r2SCAN run on amorphous In-Ga oxide (In:Ga = 1:5), O atom (bonded to 3 Ga; 2.37 Å from the defect) at an O vacancy (charge +2; the missing O was bonded to 3 Ga; nearest metals Ga at 1.8 Å, Ga at 2.0 Å, Ga at 2.3 Å, Ga at 2.5 Å and Ga at 3.2 Å) (remark: not checked against measurements; a learned potential made the glass; includes a lasting rearrangement of the glass; without the cell's charged background, about 0.2 eV higher per unit of positive charge; with the core hole its sign may differ) finished: initial-state chemical shift of the O 1s binding energy from its mean in the defect-free film = 0.44 eV, initial-state oxygen 1s core-electron binding energy minus that of the same atom without the defect = 0.27 eV
r2SCAN run on amorphous indium gallium oxide with an atomic In:Ga ratio of 1:2, O atom (bonded to 1 In and 2 Ga; 2.63 Å from the defect) at an O vacancy holding one H (charge +1; as H on metal; the missing O was bonded to 3 Ga; nearest metals Ga at 1.7 Å, Ga at 1.9 Å, Ga at 2.2 Å, In at 3.2 Å and Ga at 3.7 Å) (remark: not checked against measurements; a learned potential made the glass; includes a lasting rearrangement of the glass; without the cell's charged background, about 0.2 eV higher per unit of positive charge; with the core hole its sign may differ) finished: initial-state chemical shift of the O 1s binding energy from its mean in the defect-free film = 0.17 eV, initial-state oxygen 1s core-electron binding energy minus that of the same atom without the defect = 0.14 eV
r2SCAN run on amorphous InGaZnO_x (In/Ga/Zn molar ratio 2/1/2), O atom (bonded to 4 In; 3.89 Å from the defect) at interstitial H (charge +1; as a hydroxyl; nearest metals In at 2.6 Å, In at 2.7 Å, Ga at 2.7 Å, In at 2.8 Å and In at 3.0 Å) (remark: not checked against measurements; a learned potential made the glass; without the cell's charged background, about 0.2 eV higher per unit of positive charge; with the core hole its sign may differ) finished: initial-state chemical shift of the O 1s binding energy from its mean in the defect-free film = 0.03 eV, initial-state oxygen 1s core-electron binding energy minus that of the same atom without the defect = 0.17 eV
r2SCAN run on amorphous InGaZnO_x (In/Ga/Zn molar ratio 10/1/1), O atom (bonded to 3 In; to 2 In and 1 Ga without the defect; 3.82 Å from the defect) at interstitial H (charge +1; as a hydroxyl; nearest metals In at 2.5 Å, In at 2.6 Å, In at 2.6 Å, In at 2.8 Å and In at 3.1 Å) (remark: not checked against measurements; a learned potential made the glass; includes a lasting rearrangement of the glass; without the cell's charged background, about 0.2 eV higher per unit of positive charge; with the core hole its sign may differ) finished: initial-state chemical shift of the O 1s binding energy from its mean in the defect-free film = -0.63 eV, initial-state oxygen 1s core-electron binding energy minus that of the same atom without the defect = -0.57 eV
r2SCAN run on amorphous InGaZnO_x (In/Ga/Zn molar ratio 4/1/1), O atom (bonded to 3 In; 3.11 Å from the defect) at an O vacancy holding one H (charge +1; as H on metal; the missing O was bonded to 4 In; nearest metals In at 2.1 Å, In at 2.2 Å, In at 2.3 Å, In at 2.8 Å and In at 3.8 Å) (remark: not checked against measurements; a learned potential made the glass; without the cell's charged background, about 0.2 eV higher per unit of positive charge; with the core hole its sign may differ) finished: initial-state chemical shift of the O 1s binding energy from its mean in the defect-free film = -0.44 eV, initial-state oxygen 1s core-electron binding energy minus that of the same atom without the defect = 0.08 eV
r2SCAN run on amorphous Ga₂O₃, O atom (bonded to 3 Ga; 3.81 Å from the defect) at interstitial H (charge -1; as a hydroxyl; nearest metals Ga at 2.5 Å, Ga at 2.5 Å, Ga at 2.7 Å, Ga at 2.9 Å and Ga at 3.1 Å) (remark: not checked against measurements; a learned potential made the glass; metals trap two of the electrons; without the cell's charged background, about 0.2 eV higher per unit of positive charge; with the core hole its sign may differ) finished: initial-state chemical shift of the O 1s binding energy from its mean in the defect-free film = -0.05 eV, initial-state oxygen 1s core-electron binding energy minus that of the same atom without the defect = -0.30 eV
r2SCAN run on amorphous In-Zn oxide (In:Zn = 2:1), O atom (bonded to 3 In and 2 Zn; to 3 In and 1 Zn without the defect; 2.79 Å from the defect) at an O vacancy holding one H (charge +1; as H on metal; the missing O was bonded to 2 In and 2 Zn; nearest metals Zn at 2.2 Å, Zn at 2.3 Å, In at 2.3 Å, In at 2.6 Å and In at 3.0 Å) (remark: not checked against measurements; a learned potential made the glass; without the cell's charged background, about 0.2 eV higher per unit of positive charge; with the core hole its sign may differ) finished: initial-state chemical shift of the O 1s binding energy from its mean in the defect-free film = 0.29 eV, initial-state oxygen 1s core-electron binding energy minus that of the same atom without the defect = 0.18 eV
r2SCAN run on amorphous gallium zinc oxide with an atomic Ga:Zn ratio of 1:2, O atom (bonded to 2 Ga and 2 Zn; 3.17 Å from the defect) at an O vacancy holding two H (charge 0; as two H on metals; the missing O was bonded to 2 Ga and 1 Zn; nearest metals Zn at 1.7 Å, Ga at 2.3 Å, Ga at 2.3 Å, Zn at 3.4 Å and Ga at 3.4 Å) (remark: not checked against measurements; a learned potential made the glass; with the core hole its sign may differ) finished: initial-state chemical shift of the O 1s binding energy from its mean in the defect-free film = -0.10 eV, initial-state oxygen 1s core-electron binding energy minus that of the same atom without the defect = 0.06 eV
r2SCAN run on amorphous InGaZnO_x (In/Ga/Zn molar ratio 1/2/1), O atom (bonded to 1 In and 2 Ga; 3.94 Å from the defect) at an O vacancy holding one H (charge -1; as H on metal; the missing O was bonded to 1 In, 1 Ga and 1 Zn; nearest metals Zn at 1.7 Å, Ga at 1.9 Å, In at 2.6 Å, Ga at 3.0 Å and Ga at 3.4 Å) (remark: not checked against measurements; a learned potential made the glass; it may ionize in a larger cell; metals trap two of the electrons, and in HSE06 such forms are almost never as stable as charge +1; without the cell's charged background, about 0.2 eV higher per unit of positive charge; with the core hole its sign may differ) finished: initial-state chemical shift of the O 1s binding energy from its mean in the defect-free film = -0.25 eV, initial-state oxygen 1s core-electron binding energy minus that of the same atom without the defect = -0.12 eV
r2SCAN run on amorphous gallium zinc oxide with an atomic Ga:Zn ratio of 5:1, O atom (bonded to 2 Ga and 1 Zn; 3.15 Å from the defect) at interstitial H (charge -1; as a hydroxyl; nearest metals Ga at 2.2 Å, Zn at 2.5 Å, Ga at 2.5 Å, Ga at 2.7 Å and Ga at 3.1 Å) (remark: not checked against measurements; a learned potential made the glass; metals trap two of the electrons; includes a lasting rearrangement of the glass; without the cell's charged background, about 0.2 eV higher per unit of positive charge; with the core hole its sign may differ) finished: initial-state chemical shift of the O 1s binding energy from its mean in the defect-free film = -0.26 eV, initial-state oxygen 1s core-electron binding energy minus that of the same atom without the defect = -0.44 eV
r2SCAN run on amorphous gallium zinc oxide with an atomic Ga:Zn ratio of 1:1, O atom (bonded to 2 Ga and 1 Zn; 2.93 Å from the defect) at an O vacancy holding one H (charge +1; as H on metal; the missing O was bonded to 1 Ga and 3 Zn; nearest metals Zn at 2.0 Å, Zn at 2.0 Å, Ga at 2.1 Å, Zn at 2.1 Å and Ga at 3.2 Å) (remark: not checked against measurements; a learned potential made the glass; without the cell's charged background, about 0.2 eV higher per unit of positive charge; with the core hole its sign may differ) finished: initial-state chemical shift of the O 1s binding energy from its mean in the defect-free film = 0.20 eV, initial-state oxygen 1s core-electron binding energy minus that of the same atom without the defect = -0.04 eV
r2SCAN run on amorphous In-Ga-Zn oxide (In:Ga:Zn = 3:1:1), O atom (bonded to 2 In and 2 Zn; to 2 In and 1 Zn without the defect; 2.55 Å from the defect) at an O vacancy with one H 3.9 Å away (charge +1; as H on metal; the missing O was bonded to 1 In and 3 Zn; the metals nearest to the vacant site are Zn at 2.0 Å, Zn at 2.1 Å, Zn at 2.4 Å, In at 2.5 Å and In at 3.0 Å) (remark: not checked against measurements; a learned potential made the glass; without the cell's charged background, about 0.2 eV higher per unit of positive charge; with the core hole its sign may differ) finished: initial-state chemical shift of the O 1s binding energy from its mean in the defect-free film = 0.27 eV, initial-state oxygen 1s core-electron binding energy minus that of the same atom without the defect = 0.69 eV
r2SCAN run on amorphous indium zinc oxide with an atomic In:Zn ratio of 1:5, O atom (bonded to 4 Zn; 2.74 Å from the defect) at interstitial H (charge -1; as H on metal; nearest metals Zn at 1.6 Å, Zn at 1.9 Å, Zn at 2.1 Å, Zn at 3.0 Å and Zn at 3.1 Å) (remark: not checked against measurements; a learned potential made the glass; usually not the lowest form at this charge; without the cell's charged background, about 0.2 eV higher per unit of positive charge; with the core hole its sign may differ) finished: initial-state chemical shift of the O 1s binding energy from its mean in the defect-free film = -0.28 eV, initial-state oxygen 1s core-electron binding energy minus that of the same atom without the defect = 0.24 eV
r2SCAN run on amorphous InGaZnO_x (In/Ga/Zn molar ratio 1/4/1), O atom (neighbours Ga at 1.84 Å (which has 4 O), Ga at 1.89 Å (4 O), Zn at 1.96 Å (4 O)), defect-free, quenched sample 7 (remark: not checked against measurements; a learned potential made the glass) finished: initial-state chemical shift of the O 1s binding energy from its mean in the defect-free film = 0.10 eV
r2SCAN run on amorphous InGaZnO_x (In/Ga/Zn molar ratio 1/1/2), O atom (bonded to 1 In, 1 Ga and 1 Zn; 3.42 Å from the defect) at an O vacancy holding one H (charge +1; as H on metal; the missing O was bonded to 1 Ga and 2 Zn; nearest metals Ga at 1.9 Å, Zn at 1.9 Å, Zn at 2.5 Å, Ga at 3.3 Å and Zn at 3.4 Å) (remark: not checked against measurements; a learned potential made the glass; without the cell's charged background, about 0.2 eV higher per unit of positive charge; with the core hole its sign may differ) finished: initial-state chemical shift of the O 1s binding energy from its mean in the defect-free film = 0.36 eV, initial-state oxygen 1s core-electron binding energy minus that of the same atom without the defect = 0.14 eV
r2SCAN run on amorphous In₂O₃, O atom (bonded to 4 In; 3.84 Å from the defect) at interstitial H (charge -1; as a hydroxyl; nearest metals In at 2.5 Å, In at 2.6 Å, In at 2.8 Å, In at 2.9 Å and In at 3.0 Å) (remark: not checked against measurements; a learned potential made the glass; it may ionize in a larger cell; metals trap two of the electrons, and in HSE06 such forms are almost never as stable as charge +1; includes a lasting rearrangement of the glass; without the cell's charged background, about 0.2 eV higher per unit of positive charge; with the core hole its sign may differ) finished: initial-state chemical shift of the O 1s binding energy from its mean in the defect-free film = 0.22 eV, initial-state oxygen 1s core-electron binding energy minus that of the same atom without the defect = -0.03 eV